Computed values

r2SCAN + T-matrix and Boltzmann transport gives the P interstitial in beta-Si3N4 (P63/m, hexagonal) (q = +2, S = 1/2, no electron-phonon scattering, defect density 1e20 cm⁻³, orientational average) (remark: this method missed its lab check on dopants that give free carriers; the defect's scattering is probably a little low; leaves out scattering by the defect's spin or reorientation; this method makes the pure crystal's conductivity far too high) a κph at T = 200 K of 147 W m⁻¹ K⁻¹, a κph at T = 400 K of 79.7 W m⁻¹ K⁻¹ and a κph at T = 600 K of 55.6 W m⁻¹ K⁻¹.
r2SCAN+rVV10 predicts that a surface O atom (bonded to Si, and to Sn of the adsorbate; 0.3 Å below the adsorbate-free surface's top heavy atom; one of 2 alike) beside the adsorbed product of the step O-H* + O-SnBr3* → (O)2SnBr2* + HBr (earlier: SnBr4 binds at O-H and loses Br as HBr) on amorphous SiO2 surface at a coverage of 4.1 OH per nm² (adsorption density 0.69 nm⁻²) (remark: one small patch, and a learned potential made the glass; the surface is metastable, as it has a lower form; the product may have lower forms) has an internuclear distance of the oxygen-silicon bond of 1.62 Å and a substrate–adsorbate bond distance d(O–Sn) of 1.95 Å.